PBEsol gives the band of the twist of NH2 bonded to two Mo (mixed with the rock of NH2 bonded to two Mo; wag of NH2 bonded to two Mo; the lower in wavenumber of 2 such; one mode per cell) at the reacting site after the step N2H4 → NH2* + NH2* (N2H4 dissociates at its N-N bond) on bare Mo(110) (1.1 nm² cell) (remark: such values missed their lab check in r2SCAN+rVV10; the product may have lower forms) a ν̃_harm of 609 cm-1.
PBEsol gives the band of the antisymmetric C-H stretch of CH3 bonded to Al (2 modes per cell) at the reacting site after the step O-H* + O-AlMe2* → (O)2AlMe* + CH4 (earlier: AlMe3 monomer binds at O-H and loses Me as CH4) on amorphous InGaZnO4 with 6.9 OH per nm² (1.2 nm² cell) (remark: such values missed their lab check in r2SCAN+rVV10; one small patch, and a learned potential made the glass; another conformer than in r2SCAN+rVV10; the product may have lower forms) an intensity-weighted band center in the harmonic approximation of 3033 cm-1.